Formula & Case & Method & Remark & C_Q (e²qQ/h) of ⁷¹Ga [MHz] \\
\hline
a-InGaZnO₄ at a low density of 5.24 g/cm³ & Ga atom (bonded to 4 O; 2.94 Å from the defect) at interstitial H (charge -1; as H on metal; nearest metals Zn at 1.6 Å, In at 2.0 Å, Ga at 2.9 Å, Ga at 3.1 Å and In at 3.3 Å) & HSE06 on r2SCAN geometries & such values missed their lab check; a learned potential made the glass; usually not the lowest form at this charge & -26.3 \\